ZnSe, complex of substitutional Al on the Zn site and a Zn vacancy defect (AlZn–VZn), in the q = -1 charge state; DFT-r2SCAN; net Bader charge of one selenium atom located 1.3 Å from the centre of the defect: -1.04 e; average partial charge from Bader analysis of 2 selenium atoms 3.0 Å away from the defect center: -0.73 e; average partial charge from Bader analysis of 2 selenium atoms 3.1 Å away from the defect center: -1.05 e; average partial charge from Bader analysis of 2 zinc atoms 3.4 Å away from the defect center: 0.80 e; average partial charge from Bader analysis of 2 zinc atoms 3.5 Å away from the defect center: 0.79 e; net Bader charge of one selenium atom located 4.1 Å from the centre of the defect: -0.74 e
MoSe2 (P6_3/mmc, No. 194), 2H structure; r2SCAN+rVV10; net Bader charge of Se on the site with 3 Mo nearest neighbors: -0.52 e; net Bader charge of Mo on the site with 6 Se nearest neighbors: 1.04 e